Computed values

Compound & Space group & System & Theory & Remark & Result \\
\hline
alpha-alumina & R-3c & defect pair of substitutional chlorine on the oxygen site and substitutional germanium on the aluminum site (Cl$_{O}$–Ge$_{Al}$), charge +1, spin 1/2, about C1 symmetry, nucleus: O with 3 Al at 1.86 to 1.97 Å and 1 Ge at 2.21 Å, 2.21 Å from the atom with the most spin & PBEsol on HSE06 geometries & this charge is never the stable one; the sign means little, as η is near 1 & quadrupole coupling eQVzz/h of ¹⁷O -1.89 MHz \\
monoclinic zirconia & P2$_{1}$/c & defect pair of substitutional aluminum on the zirconium site and substitutional hafnium on the zirconium site (Al$_{Zr}$–Hf$_{Zr}$), charge 0, spin 1/2, about C1 symmetry, nucleus: O with 3 Zr at 2.05 to 2.20 Å, 2.76 Å from the atom with the most spin & HSE06 & a lower, rearranged state exists; the sign means little, as η is near 1 & quadrupole coupling eQVzz/h of ¹⁷O 1.07 MHz; field-gradient asymmetry η 0.93 \\